Calculated properties

cubic Cs2RbAsF6 (space group Fm-3m), -0.8% [110] uniaxial strain / r2SCAN / E_strained − E_unstrained 0.107 meV atom⁻¹ / uniaxial stress (tension positive) -0.195 GPa
3R-WS2 (space group R3m), +3.6% uniaxial strain along [11-20], other dimensions held / LDA / E_strained − E_unstrained 16.88 meV atom⁻¹ / uniaxial stress (tension positive) 8.568 GPa
cubic Mg3ZnO4 (space group Pm-3m), -1% (001) biaxial strain / r2SCAN / E_strained − E_unstrained 2.140 meV atom⁻¹ / avg. in-plane stress (+ = tension) -3.523 GPa
orthorhombic Al2PSb (space group Pmc21), +0.5% (001) biaxial strain / PET-OMat-S+D3(BJ) (machine-learned potential) / E_strained − E_unstrained 0.571 meV atom⁻¹ / avg. in-plane stress (+ = tension) 0.744 GPa